Simulation summary

Ta4RhCo(101) surface (space group #124) (5.8 Å thick layer) was studied in r2SCAN meta-GGA, where its mean distance to the nearest neighbour equals 2.526 Å, its distance between the film's outermost nuclei equals 4.291 Å and its shortest distance between two atoms equals 2.387 Å.
Within HSE06 hybrid DFT, Se(Sb) (site 1 of 2) in In4P3Sb (space group #1) (1-in-4 replacement) (remark: doubtful) is found to have a substitution energy of -0.26 eV.